Calculated properties

crystal  symmetry  case  method  remark  result
Ta$_{2}$W$_{3}$C$_{5}$  P$\bar{6}$m2, no. 187  -  r2SCAN+D3(BJ)-ATM  -  density of states within about 0.4 eV of the Fermi level 0.398 states/eV per atom
TiRhCu2  I4/mmm  Hf substituting for Ti, 1 in 9  MGGAC  -  density of states within about 0.4 eV of the Fermi level 0.386 states/eV per atom
Y2FeC4  Ibam  neutral Fe-on-Y antisite, 28-atom cell  GGA-PBEsol  -  density of states within about 0.4 eV of the Fermi level 0.322 states/eV per atom; spin polarisation near the Fermi level -17.78 %; net spin moment of the cell 3.084 μB; largest spin moment on one atom 2.286 μB
In$_{3}$SbSe$_{2}$  I4/mmm, no. 139  -  HSE12s  doubtful  density of states within about 0.4 eV of the Fermi level 0.248 states/eV per atom